First-principles data

Pd12Ag3Cu [P4/mmm, No. 123], V_Ag^{0} (site 2 of 2), 32-atom cell / r2SCAN / mean outward NN displacement Δr around the defect -0.053 Å / largest host-atom relaxation distance 0.087 Å
Ta3V8Au [P3m1, No. 156], v_Ta^{0} (next to 1 Au, 3 Ta and 12 V), 36-atom cell / r2SCAN / mean outward NN displacement Δr around the defect 0.012 Å / largest host-atom relaxation distance 0.075 Å
Pd6Ag2B [Fm-3m, No. 225], V_B^{0}, 36-atom cell / r2SCAN / mean outward NN displacement Δr around the defect -0.065 Å / largest host-atom relaxation distance 0.065 Å
YSc4AlN6 [P2/m, No. 10], V_Sc^{0} (site 2 of 2), 24-atom cell / r2SCAN / mean outward NN displacement Δr around the defect 0.201 Å / largest host-atom relaxation distance 0.387 Å
ScHfCu [I4mm, No. 107], V_Cu^{0}, 27-atom cell / r2SCAN / mean outward NN displacement Δr around the defect 0.026 Å / largest host-atom relaxation distance 0.114 Å
ordered Cd0.4Hg0.6S0.2Te0.8 [Cm, No. 8], V_Cd^{0} (next to 3 S and 1 Te), 30-atom cell / r2SCAN / mean outward NN displacement Δr around the defect 0.110 Å / largest host-atom relaxation distance 0.325 Å
USbBi [P4/nmm, No. 129], V_Bi^{0}, 24-atom cell / PBEsol / mean outward NN displacement Δr around the defect -0.026 Å / largest host-atom relaxation distance 0.102 Å
CoZnSnO4 [Imma, No. 74], V_Co^{0}, 28-atom cell / r2SCAN / mean outward NN displacement Δr around the defect 0.148 Å / largest host-atom relaxation distance 0.192 Å
Sr2ScPd7P3 [I-4m2], neutral P vacancy (4-fold site), 26-atom cell / r2SCAN / mean outward NN displacement Δr around the defect 0.002 Å / largest host-atom relaxation distance 0.046 Å
La2ZnSi [P21/m, No. 11], Zn_La^{0} (next to 4 Si and 3 Zn), 32-atom cell / r2SCAN / mean outward NN displacement Δr around the defect 0.038 Å / largest host-atom relaxation distance 0.555 Å
Mg3AgCu2 [P4/mmm, No. 123], V_Cu^{0}, 24-atom cell / r2SCAN / mean outward NN displacement Δr around the defect -0.016 Å / largest host-atom relaxation distance 0.083 Å
ordered Hf0.25Zr0.5Ti0.25N [P3m1, No. 156], V_N^{0} (next to 2 N, 3 Ti and 3 Zr), 32-atom cell / r2SCAN / mean outward NN displacement Δr around the defect 0.017 Å / largest host-atom relaxation distance 0.131 Å
Hf3Si [I4/mmm, No. 139], V_Hf^{0} (site 2 of 2), 36-atom cell / r2SCAN / mean outward NN displacement Δr around the defect -0.083 Å / largest host-atom relaxation distance 0.281 Å
Pt5NiGe3 [Cm, No. 8], V_Ge^{0} (next to 2 Ni and 7 Pt), 27-atom cell / r2SCAN / mean outward NN displacement Δr around the defect -0.133 Å / largest host-atom relaxation distance 0.308 Å
CaMgRh2Ge2 [C2/m, No. 12], V_Mg^{0}, 24-atom cell / r2SCAN / mean outward NN displacement Δr around the defect -0.038 Å / largest host-atom relaxation distance 0.063 Å
Ti3AuAl2 [P4/mmm, No. 123], Ti_Au^{0}, 24-atom cell / r2SCAN / mean outward NN displacement Δr around the defect -0.011 Å / largest host-atom relaxation distance 0.023 Å